Calculated properties

When RbTl2CrBr6 (R-3) is calculated with r2SCAN+U+rVV10, the calculated VBM–CBM gap is 1.9 eV.